Computed values

GaSe₂ in P1̄, two-dimensional structure, 2L by DFT (LDA) -> CBM depth below vacuum 4.4 eV
B2 IrAl in Pm-3m, Ti substituting for Al, 1 in 16 by optB86b-vdW -> ΔE_sub 0.2 eV
Ti2Ni3Cu3 in R32, (10-10) surface, 7.8 Å film by EAM (force field) -> surface energy per unit area 1.5 J/m2
ordered HfSb₀.₅As₀.₂₅P₀.₂₅ in P3̄m1 by DFT-r2SCAN -> a-axis length 3.852 angstrom, c-axis length 13.13 angstrom